compound  space group  method  result
SrPt₄Ga₆  P6̄m2  DFT (r2SCAN)  imaginary part of the dielectric constant due to interband transitions at 3 eV 8.9; imaginary part of the dielectric constant due to interband transitions at 5 eV 7.9
Y₂MgNi₃Ge₄  P4̄m2  DFT (r2SCAN)  imaginary part of the dielectric constant due to interband transitions at 0.5 eV 68; imaginary part of the dielectric constant due to interband transitions at 0.75 eV 26; imaginary part of the dielectric constant due to interband transitions at 1 eV 22; imaginary part of the dielectric constant due to interband transitions at 1.25 eV 16; imaginary part of the dielectric constant due to interband transitions at 1.5 eV 15; imaginary part of the dielectric constant due to interband transitions at 2 eV 13